Calculations on Rb4HCl2Br (P2/m) with DFT-PBEsol yield an elastic Debye temperature of 164.1 K. With hybrid DFT (HSE06), we obtain for BiLuBa2O6 (R-3) a calculated smallest direct gap of 3.522 eV. With hybrid DFT (HSE06), we obtain for Hg2SiS4 (I-42m) a calculated smallest direct gap of 2.367 eV, a hole mass (harmonic mean over directions) of 0.664 m_e, a shear modulus (Hill average) of 16.08 GPa, a Young's modulus (Hill average) of 42.09 GPa, an elastic constant C11 of 48.38 GPa and an elastic constant C12 of 25.61 GPa. With hybrid DFT (HSE06), we obtain for L12 Pd3Fe (pressure: 7.5 GPa) a calculated band gap of 0.00 eV. Experiment gives Pd3Fe (Pm-3m) at ambient pressure a band gap of 0 eV (a metal, no gap). With HSE06+D3(BJ), we obtain for SnSr2I6 (C2/m) (biaxially strained by +1.5% in the (001) plane) a lowest optical phonon at the zone centre (negative if imaginary) of 16.95 cm⁻¹. With HSE03, we obtain for NiRh4 (I4/m) (pressure: 5 GPa) a density of states within about 0.2 eV of the Fermi level of 1.083 states/eV per atom. With DFT (r2SCAN), we obtain for AlCu2LaMg (I-4m2) a bulk modulus of 73 GPa. Calculations on HfNi2Si2 (I4/mmm) with DFT-PBEsol (remark: without LO-TO splitting) yield a highest zone-center phonon of 520 cm-1. Calculations on CuAg7 (Fm-3m) with rev-vdW-DF2 yield a formation energy of 0.04 eV/atom. Calculations on MoNb4Ta (Cmmm) (uniaxial strain ∥ [100]: +1%) with DFT (r2SCAN) yield a volume of 17.6 Å³/atom. With SevenNet-l3i5 (machine-learned potential), we obtain for NaO2Cl (Cmcm) (remark: doubtful: it relaxed to a cell whose proportions differ from the given one's by over 8%; without LO-TO splitting) a highest zone-center phonon of 779 cm-1. With SevenNet-l3i5 (machine-learned potential), we obtain for Ir6Zn3Al2Ga (Immm) (+1.2% shear strain between [001] and [010]) an energy relative to the unstrained cell of 0.511 meV/atom and a shear stress of 0.979 GPa.